Calculated properties

rVV10 run on ZrMo₃Te₈ in Pm, P = 2 GPa finished: mean density of states in a window of roughly ±0.4 eV centred on E_F = 0.491 states/eV per atom
DFT-PBEsol run on CrHf₄NbN₆ in P-3m1, +2.4% axial strain in the [0001] direction finished: mean density of states in a window of roughly ±0.4 eV centred on E_F = 0.318 states/eV per atom, spin polarisation near the Fermi level = -6.05 %, maximum local spin moment = 2.010 μ_B, σ (uniaxial, tension positive) = 6.401 GPa
DFT (LDA) run on ordered Mo₀.₅W₀.₅TiO₄ in Cm finished: mean density of states in a window of roughly ±0.4 eV centred on E_F = 0.228 states/eV per atom
optB88-vdW run on Ir₁₁Ni in P-6m2, +2.4% axial strain in the [1-100] direction finished: mean density of states in a window of roughly ±0.4 eV centred on E_F = 1.352 states/eV per atom